First-principles data

formula & symmetry & system & method & remark & result \\
\hline
(110) RhIr2Te6 surface & C2/m, #12 & 7.9 Å thick film & WC & - & average DOS within approximately ±0.2 eV of the Fermi level 0.698 states/eV per atom \\
(11-20) BaCu surface & R-3m, #166 & 8.7 Å thick film & SG4 & - & average DOS within approximately ±0.2 eV of the Fermi level 0.746 states/eV per atom \\
HfZrVS6 & P312, #149 & - & r2SCAN+D3(BJ) & - & average DOS within approximately ±0.2 eV of the Fermi level 0.507 states/eV per atom; spin polarization near EF 98.10 %; largest single-site spin moment (m_max) 1.220 Bohr magnetons \\
(100) Ni7In3 surface & C2/m, #12 & 19.5 Å thick film & BLYP & - & average DOS within approximately ±0.2 eV of the Fermi level 0.935 states/eV per atom \\
Co2PdAl3 & P4/mmm, #123 & - & GGA-PBEsol & - & average DOS within approximately ±0.2 eV of the Fermi level 0.371 states/eV per atom; Voigt–Reuss–Hill shear modulus 96.26 GPa; Hill Young's modulus EH 246.0 GPa; elastic stiffness coefficient c11 326.6 GPa; elastic stiffness coefficient c12 85.76 GPa; elastic stiffness coefficient c13 150.5 GPa \\
(010) CaLa2Ni4Ga2 surface & C2/m, #12 & 8.3 Å thick film & HSE & - & average DOS within approximately ±0.2 eV of the Fermi level 0.562 states/eV per atom \\
(100) BaSrAu4 surface & Immm, #71 & 9.5 Å thick film & HSE & doubtful & average DOS within approximately ±0.2 eV of the Fermi level 0.274 states/eV per atom \\
TaFe2Pt & I-4m2 & (100) surface, 3.7 Å film & GGA-PBEsol & - & average DOS within approximately ±0.2 eV of the Fermi level 1.333 states/eV per atom; spin polarization near EF -30.60 %; largest single-site spin moment (m_max) 2.510 Bohr magnetons \\
La4Zn3Ga & R-3m & (11-20) surface, 10.4 Å film & HISS & - & average DOS within approximately ±0.2 eV of the Fermi level 0.689 states/eV per atom \\
(100) PtZn3 surface & I4/mmm, #139 & 3.7 Å thick film & r2SCAN+SOC & doubtful & average DOS within approximately ±0.2 eV of the Fermi level 0.325 states/eV per atom \\
(101) Pd5Cu4 surface & I4/mmm, #139 & 13.4 Å thick film & r2SCAN+SOC & - & average DOS within approximately ±0.2 eV of the Fermi level 0.814 states/eV per atom \\
Pt4Ag5 & I4/mmm, #139 & - & r²SCAN & - & average DOS within approximately ±0.2 eV of the Fermi level 0.535 states/eV per atom \\
(001) TiTaSb surface & I4/mmm, #139 & 21.4 Å thick film & BEEF-vdW & - & average DOS within approximately ±0.2 eV of the Fermi level 0.781 states/eV per atom \\
(10-10) ScOsGe surface & P-62m, #189 & 6.0 Å thick film & mBEEF & - & average DOS within approximately ±0.2 eV of the Fermi level 0.857 states/eV per atom \\
CrAl & - & (110) slab, ~11 Å thick & GGA-PBEsol & doubtful & average DOS within approximately ±0.2 eV of the Fermi level 0.801 states/eV per atom; spin polarization near EF 1.46 %; largest single-site spin moment (m_max) 2.203 Bohr magnetons \\
(100) TaVGe surface & P4/nmm, #129 & 8.9 Å thick film & GGA-PBEsol & - & average DOS within approximately ±0.2 eV of the Fermi level 0.795 states/eV per atom \\
(110) Zr4Zn3Al surface & P4/mmm, #123 & 10.8 Å thick film & DFT-LDA & - & average DOS within approximately ±0.2 eV of the Fermi level 1.039 states/eV per atom \\
PdZn5 & Cmmm & (010) surface, 17.3 Å film & N12 & - & average DOS within approximately ±0.2 eV of the Fermi level 0.287 states/eV per atom \\
(110) Cr3Si4 surface & I4/mmm, #139 & 10.7 Å thick film & mBEEF & - & average DOS within approximately ±0.2 eV of the Fermi level 0.471 states/eV per atom \\
ZrTa8Nb2 & - & (001) slab, about 7 Å thick, orientation given in the ordered crystal's axes, with vanadium in place of the outermost tantalum & HISS & - & average DOS within approximately ±0.2 eV of the Fermi level 0.749 states/eV per atom \\
V5Pd & C2/m & (100) surface, 17.7 Å film & r²SCAN & - & average DOS within approximately ±0.2 eV of the Fermi level 0.910 states/eV per atom \\
(110) Ti4AgZn surface & P4/mmm, #123 & 4.2 Å thick film & r²SCAN & - & average DOS within approximately ±0.2 eV of the Fermi level 1.361 states/eV per atom \\
(001) BaNiGe surface & Cmce, #64 & 7.7 Å thick film & r²SCAN & - & average DOS within approximately ±0.2 eV of the Fermi level 0.729 states/eV per atom \\
(110) WRh surface & P4/mmm, #123 & 7.7 Å thick film & GGA-PBEsol & - & average DOS within approximately ±0.2 eV of the Fermi level 1.045 states/eV per atom \\